crystal  space group  case  functional  remark  result  experimental value
Na2Hg2CaBi2  R-3m  -  PET-MAD-S 1.6 (machine-learned potential)  without LO-TO splitting  highest Γ-point phonon frequency 155 cm⁻¹  -
Ca5MgTe5S  Cm  -  HSE12  -  calculated energy band gap 2.65 eV  -
scheelite-type YVO4  -  -  HSE06 hybrid DFT  -  calculated energy band gap 4.49 eV  YVO4 (I41/amd): band gap = 3.7 eV (host lattice of activated phosphor)
PbMgSeTe  Pmn21  -  PET-OMat-S (machine-learned potential)  -  bulk modulus B_0 23 GPa  -
ScTaPt4Ga2  P-6m2  at 3 GPa  HSE06 hybrid DFT  -  calculated energy band gap 0.00 eV  -
Co4PtCu  Pmm2  -  SevenNet-0 (machine-learned potential)  -  minimum optical phonon frequency ω_min at the Γ point (imaginary modes negative) 53.96 cm⁻¹  -
C6H11NO2  P-1  -  HSE06+D3(BJ)  -  effective mass of electrons 2.09 m0  -
Zn2Mg3S4Se  R3m  -  WC  doubtful: it includes the strain energy of another functional's geometry  formation energy from the elements -1.11 eV per atom  -